Calculated properties

1. ZnLaYO4 (I4mm): LDA calculated Eg (direct) 2.718 eV
2. W2SSeTe2 (P3m1), at 0.5 GPa: GLLB-SC (remark: doubtful) electron effective mass 0.57 m0
3. rhombohedral Ni₃SO₆ (No. 146), ε_biax = +1.5% in the (0001) plane, all other strains zero: LDA+U (remark: not the ground state) net magnetic moment μ 0.6 μB/atom
4. hexagonal CoSe (cobalt selenide) (No. 186), at p = 3 GPa: r2SCAN+rVV10 DOS near EF (about ±0.2 eV) 0.721 states/eV per atom, mean magnitude of the group velocity on the Fermi surface 3.828 10⁵ m/s
5. tetragonal Re₆SnGeC₂ (No. 123): MS2 (remark: doubtful: it includes the strain energy of another functional's geometry) formation energy per atom 0.6 eV/atom
6. orthorhombic TiMo intermetallic (No. 65): PBE cell volume per atom 16 Å³ per atom
7. tetragonal ordered PbSe₀.₅Te₀.₅ (No. 123), P2/m atomic arrangement with 67% mixed pairs: PBE total energy with respect to the R3̄m-ordered phase 26.10 meV per atom
8. monoclinic HfSn₃S₆Se₂ (No. 8): GLLB-SC harmonic mean of the directional hole effective masses 0.881 m0
9. monoclinic ScGaAl₂N₄ (scandium gallium aluminum nitride) (No. 6), +3% biaxial strain parallel to (010): revPBE electron effective mass 0.31 m0
10. monoclinic Fe₄B₃ (iron boride) (No. 15): PBEsol DOS near EF (about ±0.4 eV) 0.685 states/eV per atom, spin polarisation near the Fermi level -30.78 %, maximum site-projected spin moment 1.709 μB
11. cubic BaSrTiSnO₆ (No. 216), -3% biaxial strain parallel to (001): rigid-ion Morse (force field) total energy per atom referenced to zero strain 21.34 meV per atom, mean in-plane stress σ∥ (positive = tensile) -9.212 GPa
12. orthorhombic Ta₂O₅ (tantalum oxide) (No. 65), +1.6% uniaxial strain parallel to [010]: PBEsol total energy per atom referenced to zero strain 2.815 meV per atom, stress along the uniaxial loading direction (positive for tension) 4.178 GPa
13. rhombohedral BaZr₃O₆ (barium zirconium oxide) (No. 155), at p = 10 GPa: LDA cell volume per atom 13 Å³ per atom
14. Pt3Zn3Sn2 (R3m): RPBE cell volume per atom 20 Å³ per atom
15. rhombohedral InGaAl₂O₆ (indium gallium aluminum oxide) (No. 146), +1.6% biaxial strain parallel to (0001): r²SCAN calculated Eg 3.3 eV
16. trigonal In₂AlBi₃ intermetallic (No. 156): PET-MAD-S 1.6 (machine-learned potential) B0 38 GPa
17. tetragonal VFe₅Co₄ intermetallic (No. 123): PET-OMat-S (machine-learned potential) B0 174 GPa
18. rock-salt CsCl: PBE+D3(BJ) ε(0) 6 [expt.: CsCl (Pm-3m): static permittivity = 6.95]
19. monoclinic Ga₂AlAs₂Sb (No. 8): PET-MAD-S 1.6 (machine-learned potential) lowest ω_opt(Γ) (< 0 if imaginary) 54.85 1/cm
20. orthorhombic Al₃PAs₂ (No. 36), +3% uniaxial strain parallel to [010]: GW (G₀W₀@PBE) calculated Eg 2.2 eV
21. monoclinic ordered ZrAs₁.₂₅P₀.₇₅ (No. 6), +2.25% [010]/[100] shear strain: PBEsol DOS near EF (about ±0.4 eV) 0.184 states/eV per atom
22. tetragonal Ni₂AlSe₂ (nickel aluminum selenide) (No. 139): WC DOS near EF (about ±0.2 eV) 1.032 states/eV per atom
23. rhombohedral CdHgSeTe (No. 160), at p = 3 GPa: CHGNet 0.3.0 (machine-learned potential) (remark: doubtful: it relaxed to a cell whose proportions differ from the given one's by over 8%) cell volume per atom 31 Å³ per atom
24. orthorhombic Ti₃Sn intermetallic (No. 63): LDA cell volume per atom 17 Å³ per atom